Within rev-vdW-DF2, an ordered monolayer of the carboxylic acid C13H10O2 (R-COOH → RCOO* + H*, R = biphenyl-4-yl, H* on a surface anion) on unmodified WO3(001) in the monoclinic phase (3.69 × 10¹⁴ molecules/cm², 2 per cell) (remark: not checked against measurements; protons moved, so the layer isn't quite the equation's product) is found to have a reaction energy per molecule (from the uncoated surface and the gas, negative if favourable) of -1.88 eV and a reaction energy per area (from the uncoated surface and the gas, negative if favourable) of -6.9 eV/nm².
A Si atom (bonded to 4 O at 1.61 to 1.62 Å; 6.1 Å into the amorphous SiO2 from the interface) in a stack of amorphous InGaZnO4 with an amorphous SiO2 overlayer (model #2) was studied in PBEsol ΔSCF on HSE06 geometries (remark: atoms' shifts narrowly missed their lab check; one small model of the interface; the frozen core made Si's shifts 12% too large in test molecules), where its core-level Si 2p binding-energy shift (relative to the mean line inside the amorphous SiO2) equals 0.21 eV, its initial-state part of the Si 2p shift (relative to the mean line inside the amorphous SiO2) equals 0.22 eV and its final-state (screening) part of the Si 2p shift (relative to the mean line inside the amorphous SiO2) equals -0.01 eV.